DFT results

When MgLaSn6 [P4/mmm] is calculated with AM05, the density of states within about 0.4 eV of the Fermi energy is 0.467 states/eV per atom.

When GeIrMg [P4/nmm] is calculated with HSE03, the density of states within about 0.4 eV of the Fermi energy is 0.330 states/eV per atom.